Simulation summary

1. hydroxylated monoclinic HfO₂(1̄11) surface (2.3 terminal OH/nm², 2.3 bridging OH/nm²), surface O atom (bonded to 3 Hf, and to B of the adsorbate; 1.1 Å below the adsorbate-free surface's top heavy atom) beside intact adsorbed BH3, coverage 0.76 per nm²: PBEsol ΔSCF on r2SCAN+rVV10 geometries (remark: its lab check passed, but had no case like this) O 1s core ionization energy (relative to the vacuum level of the surface with no adsorbate, calibrated using one experimental peak) 536.63 eV, O 1s binding energy shift relative to the substrate peak 1.29 eV
2. hydroxyl-terminated wurtzite ZnO(0001) with bridging OH at a surface density of 5.6 nm⁻², surface O atom (bonded to H and Zn, and to Al of the adsorbate; donating an H bond to O; 0.5 Å above the adsorbate-free surface's top heavy atom) beside the adsorbed product of the step O-H* + AlMe2(OiPr) → O-AlMe(OiPr)* + CH4, coverage 0.92 per nm²: HSE06 ΔSCF on r2SCAN+rVV10 geometries (remark: its lab check passed, but had no case like this; the slab has an unscreened polarization field; the slab's own field lowers the top's lines by roughly 0.2 eV against the substrate's; the product may have lower forms) O 1s core ionization energy (relative to the vacuum level of the surface with no adsorbate, calibrated using one experimental peak) 534.33 eV, O 1s binding energy shift relative to the substrate peak 1.21 eV
3. bare β-Ga2O3(010), surface O atom (bonded to 2 Ga, and to Hf of the adsorbate; 0.1 Å below the adsorbate-free surface's top heavy atom; one of 2 alike) beside intact adsorbed Hf(NMe2)4, coverage 0.73 per nm²: r2SCAN ΔSCF on r2SCAN+rVV10 geometries (remark: its lab check passed, but had no case like this; the surface is metastable, as it has a lower form; partly dissociated, with a bond stretched by over 18%; a bond of the surface opens) O 1s core ionization energy (relative to the vacuum level of the surface with no adsorbate, calibrated using one experimental peak) 536.32 eV, O 1s binding energy shift relative to the substrate peak -0.02 eV, initial-state contribution to the O 1s core-level shift relative to the substrate peak 0.15 eV, final-state term of ΔE_B(O 1s) relative to the substrate peak -0.17 eV
4. α-cristobalite SiO₂ (101) with silanol number α_OH = 4.9 nm⁻² (single silanols), O atom (in C8H24N4O3Ta; bonded to H and O) of the adsorbed product of the step O-Ta(NMe2)4* + O3 → O-Ta(NMe2)3(NMeCH2-OOOH)* (earlier: Ta(NMe2)5 binds at O-H and loses NMe2 as HNMe2), coverage 0.61 per nm²: r2SCAN ΔSCF on r2SCAN+rVV10 geometries (remark: its lab check passed, but had no case like this; the product may have lower forms; less sure, as electrons probably drifted into a level that the hole pulls down) O 1s core ionization energy (relative to the vacuum level of the surface with no adsorbate, calibrated using one experimental peak) 539.39 eV, O 1s binding energy shift relative to the substrate peak 1.41 eV, final-state term of ΔE_B(O 1s) relative to the substrate peak -0.40 eV
5. hydroxylated α-Al₂O₃(0001) (5.1 terminal OH/nm², 5.1 bridging OH/nm²), O atom (bonded to H and C; accepting an H bond from O, donating an H bond to O) of intact adsorbed acetic acid, coverage 0.73 per nm²: HSE06 ΔSCF on r2SCAN+rVV10 geometries (remark: a bond of the surface opens) O 1s core ionization energy (relative to the vacuum level of the surface with no adsorbate, calibrated using one experimental peak) 540.05 eV, O 1s binding energy shift relative to the substrate peak 3.56 eV
6. hydroxyl-covered hexagonal La₂O₃(0001) bearing 10.0 OH groups per square nanometer, surface O atom (bonded to O and 5 La; 3.5 Å below the adsorbate-free surface's top heavy atom) beside reacted F2 (split into 2 × F (on La)), coverage 0.83 per nm²: PBEsol ΔSCF on r2SCAN+rVV10 geometries (remark: its lab check passed, but had no case like this; one of several forms of this termination; the surface is metastable, as it has a lower form; other products may be lower; a little less sure, as it converged slowly) O 1s core ionization energy (relative to the vacuum level of the surface with no adsorbate, calibrated using one experimental peak) 535.34 eV
7. hydroxylated monoclinic ZrO2(-111), with 4.5 bridging OH per nm², surface O atom (bonded to H and Zr, and to Al of the adsorbate; 0.8 Å above the adsorbate-free surface's top heavy atom) beside intact adsorbed AlCl3, coverage 0.75 per nm²: HSE06 ΔSCF on r2SCAN+rVV10 geometries (remark: its lab check passed, but had no case like this; a bond of the surface opens) O 1s core ionization energy (relative to the vacuum level of the surface with no adsorbate, calibrated using one experimental peak) 536.80 eV, O 1s binding energy shift relative to the substrate peak 2.17 eV